First-principles data

r2SCAN ΔSCF on r2SCAN+rVV10 geometries gives a surface Zr atom (bonded to 6 O, and to N of the adsorbate; 1.1 Å below the adsorbate-free surface's top heavy atom) beside intact adsorbed aniline on clean m-ZrO2(-111) (coverage 0.75 per nm²) (remark: its lab check passed, but had no case like this; its calibration, in a metal, may not carry over; less sure for a transition metal in a compound) a core-level Zr 3d5/2 binding energy (from the vacuum level of the adsorbate-free surface, calibrated to one measured line) of 186.82 eV.